formula  symmetry  case  functional  remark  result  experiment
NbNF2  P-3m1  -  r2SCAN+rVV10  -  net magnetic moment 0.00 μB per atom  -
MgNb2RuSe6  Pm  -  r2SCAN+rVV10  -  density 6.56 g/cm³; energy above competing phases 67 meV/atom; cohesive energy 4.76 eV/atom; states at Fermi level 0.11 per eV per atom  -
Ca3AlN3  P4/mmm  -  DFT-r2SCAN  -  density 2.77 g/cm³; cohesive energy 4.40 eV/atom; states at Fermi level 0.225 per eV per atom  Ca3AlN3 (monoclinic, P21/c): density 2.993 g/cm³ (single crystal, calculated from X-ray cell)
TaV2In  R-3m  -  DFT-r2SCAN  -  net magnetic moment 0.02 μB per atom  -
ScSbSe2  C2/m  -  r2SCAN+rVV10  -  density 5.04 g/cm³; energy above competing phases 50 meV/atom; cohesive energy 4.35 eV/atom; states at Fermi level 0.04 per eV per atom  -
TiCrMnC  P4/nmm  -  DFT-r2SCAN  the magnetic order is undecided  largest atomic moment 3.65 μB; magnetisation 0.00 T; size of the spin polarisation at Fermi level 0.00 %  -
cubic perovskite CsMgF3  -  -  DFT-r2SCAN  -  bulk modulus 73 GPa  -
InMo3F12  R-3  (10-17)-oriented surface  DFT-r2SCAN  may be polar  surface energy 0.87 J/m²  -
Zn2Ti3O8  P3  -  DD-RSH-CAM with spin-orbit coupling  -  computed band gap 6.94 eV  -
BaBi2O6  P-31m  -  DFT-r2SCAN  -  net magnetic moment 0.00 μB per atom  -
ScO  Fm-3m  -  DFT-r2SCAN  -  density 4.61 g/cm³; cohesive energy 6.55 eV/atom; states at Fermi level 0.453 per eV per atom  -
Li2BeO2  Ibam  -  DFT-HSE06  -  computed least direct gap 7.54 eV  -
BiRhRuO6  P21/m  no spin  r2SCAN+rVV10  -  density 8.08 g/cm³; cohesive energy 4.67 eV/atom; states at Fermi level 0.645 per eV per atom  -
Y4O5  C2/m  -  r2SCAN+rVV10  the magnetic order is undecided  net magnetic moment 0.04 μB per atom  -
CuFe2O4  P4122  -  r2SCAN+U  -  largest atomic moment 3.90 μB; magnetisation 0.16 T; lead of parallel spins over the best other order -186 meV per magnetic atom  CuFe2O4 (inverse spinel): saturation magnetisation 0.17 T
In2MoO3  P-1  -  DFT-r2SCAN  -  density 6.35 g/cm³; energy above competing phases 119 meV/atom; cohesive energy 4.61 eV/atom; states at Fermi level 0.32 per eV per atom  -